Simulation summary

TaW4Mo5(101) surface (P4/mmm), 12.4 Å film / PET-MAD-S 1.6 (machine-learned potential) / surface energy 3.62 J/m²
In4AlAsSb4 (Cm) / PET-OMat-S+D3(BJ) (machine-learned potential) / volume 32.5 Å³ per atom